DFT results

We ran r2SCAN on an In atom (bonded to 5 O; 3.05 Å from the defect) at interstitial H (charge -1; as a hydroxyl; nearest metals Zn at 2.3 Å, Zn at 2.6 Å, In at 2.9 Å, In at 3.0 Å and In at 3.3 Å) in low-density a-InGaZnO4 model with ρ = 5.24 g·cm⁻³ (remark: not checked against measurements; a learned potential made the glass; metals trap two of the electrons, and in HSE06 such forms are almost never as stable as charge +1; without the cell's charged background, about 0.2 eV higher per unit of positive charge; with the core hole its sign may differ) and found that its In 1s binding energy shift in the initial-state approximation, relative to the In mean in the pristine film is -0.22 eV and its initial-state In 1s core-level binding energy shift relative to the same atom in the defect-free structure is 0.17 eV.